{"formula": "m-zirconium oxide", "case": "interstitial hydrogen complexed with interstitial hydrogen, charge +1, spin 1/2, about C1 symmetry, nucleus: Zr with 7 O at 2.07 to 2.27 Å, 3.25 Å from the atom with the most spin", "xc": "r²SCAN on HSE06 geometries", "remark": "not checked against measurements; this charge is never the stable one", "C_Q(⁹¹Zr) [MHz]": -16.3}
{"formula": "hafnium zirconate (HfZrO4)", "sg": "Pc, monoclinic", "case": "vacancy on the hafnium sublattice, polar orthorhombic phase, Hf and Zr in alternate (001) planes, charge -1, spin 1/2, about C1 symmetry, nucleus: Zr with 7 O at 2.07 to 2.42 Å, 3.26 Å from the atom with the most spin", "xc": "DD-PBE0 on HSE06 geometries", "remark": "the state is in doubt", "C_Q(⁹¹Zr) [MHz]": -56.0, "site spin magnetisation (Voronoi-cell integration) [electrons]": -0.003}